Simulation summary

According to HSE06 + SOC, the Cd₀.₃₇₅Hg₀.₆₂₅S/CdSe₀.₁₂₅S₀.₈₇₅ heterojunction on a (001) InP substrate has a conduction band lineup (CdSe0.125S0.875 measured from Cd0.375Hg0.625S) of 0.710 eV, a valence band lineup (Cd0.375Hg0.625S measured from CdSe0.125S0.875) of 0.333 eV, a calculated band gap Eg of Cd0.375Hg0.625S of 0.926 eV and a calculated band gap Eg of CdSe0.125S0.875 of 1.97 eV.
According to r2SCAN+rVV10, Ti(0001) (P6₃/mmc)/CdZnTe₂(100) (P4̄m2) [zincblende (110)], coincidence cell 2 (remark: this method failed a lab check: work of separation) has a work of separation (WoS) of 2.12 J m⁻².
At the r2SCAN+rVV10 with HSE06 band edges level, a film of PtS(110) (P4₂/mmc) on Cu₂CdGeS₄(010) (Pmn2₁), coincidence cell 2 shows a valence band lineup (PtS measured from Cu₂CdGeS₄) of 0.561 eV and a conduction band lineup (PtS measured from Cu₂CdGeS₄) of 0.430 eV.
At the r2SCAN+rVV10 with HSE06 band edges level, a film of CuAlO₂(011̄2) (R3̄m) on CuInSe₂(110) (I4̄2d) shows a valence band lineup (CuAlO₂ measured from CuInSe₂) of -0.998 eV and a conduction band lineup (CuAlO₂ measured from CuInSe₂) of 1.76 eV.